First-principles data

Calculations on CaO6PbZr2 [Pmc21, orthorhombic] with r²SCAN yield a shear modulus G of 75 GPa and an E of 186 GPa. Calculations on AsCdGeP [I212121, orthorhombic] (temperature: 300, mass of: Cd, mass: 65.4) with Boltzmann equation in r2SCAN, with Cd's mass set to 65.4 yield a relative coherence contribution to the lattice thermal conductivity at room temperature (BTE, r2SCAN, one element's mass changed) of 0.85 %, a four-phonon contribution to the total scattering rate of heat-carrying phonons at room temperature with one element's mass modified (BTE, r2SCAN) of 11.5 %, a κ-weighted median phonon MFP at room temperature with mass substitution on one element (Boltzmann transport, r2SCAN meta-GGA) of 222.3 nm, an a-axis lattice thermal conductivity κ_lat at room temperature with mass substitution on one element (r2SCAN, phonon BTE) of 10.23 W m-1 K-1, a b-axis lattice thermal conductivity at room temperature (BTE, r2SCAN) with the atomic mass of one element changed of 10.93 W m-1 K-1 and a lattice thermal conductivity along the c axis at room temperature (BTE, r2SCAN, one element's mass modified) of 10.16 W m-1 K-1. With r²SCAN, we obtain for SrLu2O4 [Cmcm] a lattice thermal conductivity κa at room temperature from r2SCAN BTE calculations of 12.49 W m-1 K-1, a phonon thermal conductivity along b at room temperature from r²SCAN Boltzmann transport calculations of 7.97 W m-1 K-1, a c-axis κ_lat at room temperature from first-principles Boltzmann transport (r²SCAN) of 6.31 W m-1 K-1, a κ-weighted median phonon MFP (r2SCAN, BTE, 300 K) of 28.0 nm, a direction-averaged phonon thermal conductivity of the isotopically pure crystal at room temperature from the Boltzmann transport equation with r2SCAN of 8.94 W m-1 K-1 and a 4-phonon to total scattering rate ratio for heat-carrying modes (phonon BTE, r2SCAN, 300 K) of 7.4 %. With r²SCAN, we obtain for a (131)-oriented surface of In2S4Sr [Fddd, orthorhombic] a surface energy per unit area of 0.49 J/m². With r²SCAN, we obtain for Al2O2Y5 [Imma, orthorhombic] a net spin moment of 0.00 Bohr magnetons per atom. With r²SCAN, we obtain for In3GaO6 [R3] a V/N of 11.9 Å³ per atom. Calculations on GeSiZr [C2/c, monoclinic] with r²SCAN yield a V/N of 17.3 Å³ per atom. Calculations on Sb2SnTe4 [R-3m, rhombohedral] with HSE yield a calculated Eg^dir of 0.65 eV. With G0W0 from r2SCAN (with r2SCAN's spin-orbit coupling added), we obtain for post-perovskite CaO3Pt a calculated lowest direct G₀W₀ quasiparticle gap including SOC of 3.21 eV and a calculated Eg,dir − Eg (G0W0+SOC) of 0.13 eV. Calculations on MnU [I213, cubic] with r²SCAN yield a direction-averaged CLTE at room temperature (full QHA with r2SCAN) of 15.7 ×10⁻⁶ K⁻¹ and a degree of cancellation of the positive thermal expansivity contribution by negative-γ phonon modes at room temperature (r2SCAN meta-GGA) of 6 %. Calculations on CuC3N3H5SBr [P21/c] with HSE yield a calculated Eg^dir of 3.67 eV and a calculated SOC-corrected band gap of 3.62 eV. Calculations on a (110)-oriented surface of GeLi2S3 [Cmc21, orthorhombic] with r²SCAN yield a surface energy per unit area of 0.42 J/m². Calculations on LiO2Sc [I41/amd, tetragonal] with Boltzmann equation in r2SCAN yield an off-diagonal fraction κOD/κL at room temperature (BTE, r2SCAN) of 11.59 %, a κL anisotropy (max/min) at room temperature from the r²SCAN phonon BTE of 1.05, a κ_lat along the lowest-conductivity axis (T = 300 K, BTE, r²SCAN) of 5.65 W m-1 K-1, a r2SCAN BTE mode-averaged phonon linewidth normalized by frequency at room temperature of 6.28 % and an orientationally averaged κ_lat at room temperature from r2SCAN of 5.82 W m-1 K-1. With Boltzmann equation in r2SCAN, we obtain for AgCoN2Sr2 [Pmmm, orthorhombic] (remark: without scattering by spins) a κL anisotropy (max/min) at room temperature from the r²SCAN phonon BTE of 6.80, a κ_lat along the lowest-conductivity axis (T = 300 K, BTE, r²SCAN) of 2.97 W m-1 K-1 and an orientation-averaged phonon thermal conductivity at room temperature from r²SCAN Boltzmann transport calculations of 10.34 W m-1 K-1. With r2SCAN, from the elastic constants, we obtain for Lu4Hf3O12 [P-1] a longitudinal sound velocity vl (polycrystalline average) of 5.49 km s⁻¹, a polycrystalline shear wave velocity vs of 2.96 km s⁻¹ and a ΘD (elastic) of 421 K. Calculations on ClIn5S5 [P21/m, monoclinic] with r²SCAN yield an incompressibility of 38 GPa. With HSE06+D3, we obtain for CMgN2 [R-3m, rhombohedral] a net spin moment of 0.00 Bohr magnetons per atom. With r²SCAN, we obtain for a (021)-oriented surface of LiO3Ta [Pnma, orthorhombic] a surface energy per unit area of 0.81 J/m². Calculations on SrIn2As2 [P63/mmc] with r2SCAN+rVV10 yield a net spin moment of 0.00 Bohr magnetons per atom. Calculations on Y4Ni2GaGe4 [C2/m] with r²SCAN yield a V/N of 19.3 Å³ per atom. With r²SCAN, we obtain for Co3Fe2 [I4/mmm, tetragonal] a shear modulus G of 122 GPa and an E of 304 GPa. With HSE06+D3, we obtain for LiPbCl3 [Cmc21] a heat of formation of -1.55 eV/atom. Calculations on CdClF [P4/nmm] with r2SCAN+rVV10 yield a density ρ of 5.62 g/cm^3, a ΔE vs. competing phases of 56 meV/atom and a cohesive energy (E_coh) of 3.10 eV/atom. Calculations on Ga4HgSb4Te [R3m, rhombohedral] with HSEsol yield a calculated E_gap of 0.60 eV.